Simulation summary

r²SCAN run on La2ZnPtO6 (P2_1/c), (1 0 -2) face finished: γ_surf = 1.40 J m-2
r²SCAN run on Co3Sn5Ge (C2/m), (1 0 -1) face finished: γ_surf = 0.94 J m-2
r²SCAN run on La2O (P4/mmm), (1 0 3) face finished: γ_surf = 0.84 J m-2
r²SCAN run on Ta4H3Se2S6 (P-6m2), (0001) surface finished: γ_surf = 0.04 J m-2
r²SCAN run on Ta2Be17 (R-3m), (0001) face finished: γ_surf = 2.56 J m-2
r²SCAN run on BaTa2O6 (Pbam), (1 2 0) face finished: γ_surf = 0.98 J m-2
r²SCAN run on Fe3Ni4 (I4/mmm), (001) surface finished: γ_surf = 2.33 J m-2
r²SCAN run on Ti2SnO6 (P-31m), (11-22) surface finished: γ_surf = 1.16 J m-2
r²SCAN run on Heusler LiNi2Ge, (1 1 0) face, no spin finished: γ_surf = 1.18 J m-2
LDA run on Ca2InN (Cmcm), (0 4 1) face finished: γ_surf = 0.91 J m-2
PBEsol run on Nd2CoGe2 (C2/m), (0 0 1) face, no spin finished: γ_surf = 1.03 J m-2
r²SCAN run on huntite-type NdGa3(BO3)4, (11-23) face finished: γ_surf = 1.14 J m-2
r²SCAN run on LaNi2Si (Cmcm), (150) surface, no spin finished: γ_surf = 1.23 J m-2
r2SCAN+rVV10 run on LaScSi3 (Cmcm), (1 1 1) face finished: γ_surf = 1.09 J m-2
r2SCAN+rVV10 run on SmBr3 (Cmcm), (0 2 1) face finished: γ_surf = 0.21 J m-2
r²SCAN run on BaLu2O4 (Pnma), (0 0 1) face finished: γ_surf = 1.00 J m-2
r²SCAN run on Cd2GeO4 (R-3), (11-20) surface finished: γ_surf = 0.74 J m-2
r²SCAN run on AlZr3N2 (P6_3/mmc), (10-10) face finished: γ_surf = 1.65 J m-2
r²SCAN run on HfSeI (P4_2/mmc), (1 1 0) face finished: γ_surf = 0.30 J m-2
r²SCAN run on HfZnAl2 (P4/mmm), (1 0 1) face finished: γ_surf = 1.88 J m-2
r²SCAN run on HfTi2 (P6/mmm), (10-12) face finished: γ_surf = 2.12 J m-2
r²SCAN run on Mg2Zn7 (R-3m), (11-26) face finished: γ_surf = 0.91 J m-2
r2SCAN+rVV10 run on K2Ca(SeO3)2 (R-3m), (01-18) face finished: γ_surf = 0.42 J m-2
r²SCAN run on La24In7SbO48 (Cm), (0 2 1) face finished: γ_surf = 0.77 J m-2